DFT results

At the HSEsol level, the (11-20) surface of Sr2ScBiO6 (R-3) (5.8 Å film) (remark: doubtful: it includes the strain energy of another functional's geometry) shows a surface energy γ of 1.12 J/m2.
According to r²SCAN, a neutral He interstitial in TiMn2 (Fd-3m) (24-atom cell) (remark: doubtful) has a maximum host-atom displacement of 0.242 Å.
At the HISS level, a Ge atom occupying an In lattice site (site 1 of 2) in CsInBr3 (R-3) (1/6 substitution) (remark: doubtful) shows a calculated maximum gap around the Fermi energy of 0.757 eV and a total magnetization of the cell of 1 μB.
At the EAM (force field) level, the (010) surface of Pd3Au4 (Immm) (3.9 Å film) shows a surface energy γ of 1.30 J/m2.
According to r²SCAN, Zr3Fe2Ir (P4/mmm) has a cell parameter a of 3.219 Å, a c-axis length of 9.796 Å, a ρ of 9.446 g cm⁻³, an average nearest-neighbor distance ⟨dNN⟩ of 2.771 Å and a minimum interatomic distance of 2.741 Å.
According to r2SCAN+rVV10, an Au atom occupying an Al lattice site in L21 NbRu2Al (1/8 substitution) has a DOS near EF (about ±0.4 eV) of 0.350 states/eV per atom.
According to PBEsol, a neutral Ga vacancy (site 4 of 4) in Ga2AlP2As (Pmm2) (24-atom cell, from the pure elements) has a defect formation energy of 4.38 eV.
At the SCAN+rVV10 level, PdSeI2(100) surface (P-1) (film 12.3 angstroms in thickness) (remark: doubtful: it includes the strain energy of another functional's geometry) shows a surface energy γ of 0.44 J/m2.
According to PBEsol, Fe2Co2Ni(100) surface (I4mm) (film 7.4 angstroms in thickness) has a work function of 4.37 eV.
At the PBEsol+SOC level, TlFeBr3 (Pnma) shows a magnetization M of 0.80 μ_B/atom.
According to LDA, VCl2I (Cmcm) has a mean atomic volume of 25.0 Å³ per atom.
According to PET-OMAD-S (machine-learned potential), Cd2HgSeTe2 (Cm) has a bulk modulus B0 of 43 GPa.
According to r2SCAN+rVV10, neutral interstitial H in Fr2CuF6 (Fm-3m) (simulation box of 36 atoms) has a spin polarisation in the vicinity of the Fermi level of 70.09 %, a total magnetization of the cell of 3.487 μB and a maximum spin magnetic moment on a single atom of 0.693 μB.
At the PET-OMat-S (machine-learned potential) level, a neutral Pd-on-Bi antisite in CaPd3Bi (Imma) (30-atom cell, from the pure elements) shows a defect formation energy of 0.47 eV.
At the PBEsol level, Au substituting for Si in Bi2Si3O9 (P63/m) (1 in 6) shows a total magnetization of the cell of 0.999 μB and a maximum spin magnetic moment on a single atom of 0.254 μB.
According to r²SCAN, HT-TiPtGe(001) surface (Pnma) (film 11.2 angstroms in thickness) has an average nearest-neighbor distance ⟨dNN⟩ of 2.535 Å, a geometric slab thickness excluding atomic radii of 9.971 Å and a minimum interatomic distance of 2.430 Å.